According to r2SCAN, V$_{O}$-V$_{Sc}$ in cubic Sc$_{2}$O$_{3}$ (charge -3, on the Sc site with 6 O at 2.12 Å) (remark: such values missed their lab check, which had only other elements) has a mean initial-state Sc 2p binding energy shift of 2 atoms at 2.5 Å from the defect centre, relative to the pristine crystal of -1.23 eV, an initial-state ΔBE(Sc 2p) vs. defect-free crystal (single atom at r = 2.8 Å from defect center) of -0.83 eV, an initial-state ΔBE(Sc 2p) vs. defect-free crystal (single atom at r = 3.2 Å from defect center) of -0.94 eV, an initial-state ΔBE(Sc 2p) vs. defect-free crystal (single atom at r = 3.4 Å from defect center) of -0.96 eV and a mean initial-state Sc 2p binding energy shift of 2 atoms at 4.0 Å from the defect centre, relative to the pristine crystal of -0.96 eV.